First-principles data

Crystal, Symmetry, System, Method, Remark, Energy of formation [eV]
AlBN₂, No. 156, "neutral vacancy on the Al sublattice (V_Al), referenced to the elemental phases, 36 atoms per supercell, biaxial ε∥ = -1% in (0001)", r2SCAN, doubtful: it includes the strain energy of another functional's geometry, 7.6
silicon, No. 63, "neutral Si vacancy (V_Si) (site 2 of 2), referenced to the elemental phases, 32 atoms per supercell, biaxial ε∥ = +1% in (112̄0)", PBEsol, -, 3.0
Ga₅N₂As₃, No. 8, "neutral interstitial He (Heᵢ), 30 atoms per supercell, pure elements as reference", MACE-MPA-0+D3(BJ) (machine-learned potential), -, 0.3
FeCsS₂, No. 44, "neutral vacancy on the Fe sublattice (V_Fe), 32 atoms per supercell, pure elements as reference", PBE, -, 3.4
MoWB₄, No. 160, "neutral vacancy on the B sublattice (V_B) (site 3 of 4), 24 atoms per supercell, pure elements as reference", r2SCAN, doubtful: it includes the strain energy of another functional's geometry, 0.0
NaCl-type barium selenide, -, "neutral interstitial O (Oᵢ), 32-site supercell, μ_Ba at the Ba-rich limit", MACE-MPA-0+D3(BJ) (machine-learned potential), -, -1.1
GaInS₂, No. 160, "neutral vacancy on the In sublattice (V_In), 28 atoms per supercell, pure elements as reference", PBE+D3(BJ), -, 2.6
GaInSc₂O₆, No. 146, "neutral Ga-on-Sc antisite defect (Ga_Sc) (site 1 of 2), 40 atoms per supercell, pure elements as reference", vdW-DF-cx, doubtful: it includes the strain energy of another functional's geometry, 4.6
NbTa₅N₆, No. 8, "neutral vacancy on the Ta sublattice (V_Ta) (site 4 of 4), 24 atoms per supercell, pure elements as reference", PBEsol, -, 4.6
MoW₂NbSe₈, No. 25, "neutral Mo-on-W antisite defect (Mo_W) (site 1 of 2), 24 atoms per supercell, pure elements as reference", PBE, doubtful: it includes the strain energy of another functional's geometry, -0.4
Al₂AsP, No. 156, "neutral native Al interstitial (Alᵢ), 48 atoms per supercell, pure elements as reference", MS2, doubtful: it includes the strain energy of another functional's geometry, 4.0
C15 Zn₂Hf, No. 227, "neutral vacancy on the Zn sublattice (V_Zn), 24-site supercell, μ_Zn at the Zn-rich limit", PBEsol, -, 1.9